Simulation summary

| Compound | Symmetry | System | Method | Remark | Result |
|---|---|---|---|---|---|
| ZrO2 | No. 29 | F interstitial defect (F(i)), with the pure elements as reservoirs | HSE06 | a lower state may be missing; the guest may have taken a host atom's site; not checked against measurements | defect formation energy of the +1 charge state for EF at the valence band edge -2.38 eV |
| 7-layer-thick WS2 film stacked AbA-BcB-CaC-AbA-BcB-CaC-AbA | - | sites lettered from the bottom, anions in capitals | LDA | not checked against measurements | vdW gap d_vdW between layers 1 and 2 from the bottom (atomic plane to atomic plane) 2.932 Å; vdW gap d_vdW between layers 2 and 3 from the bottom (atomic plane to atomic plane) 2.940 Å; vdW gap d_vdW between layers 3 and 4 from the bottom (atomic plane to atomic plane) 2.943 Å; vdW gap d_vdW between layers 4 and 5 from the bottom (atomic plane to atomic plane) 2.943 Å; vdW gap d_vdW between layers 5 and 6 from the bottom (atomic plane to atomic plane) 2.940 Å; vdW gap d_vdW between layers 6 and 7 from the bottom (atomic plane to atomic plane) 2.933 Å |